First-principles data

Ga₂VO₄ (space group P4₁22), temperature: 300, grain: 50 by Boltzmann equation in r2SCAN+U => mean width of the phonons, as a share of their frequency, at 300 K by the Boltzmann equation in r2SCAN+U 0.86 %, share of the lattice thermal conductivity that is tunnelling between modes at 300 K by the Boltzmann equation in r2SCAN+U 1.86 %
TlYP₂Se₆ (001) (space group P2₁) by r2SCAN => ionization energy 5.50 eV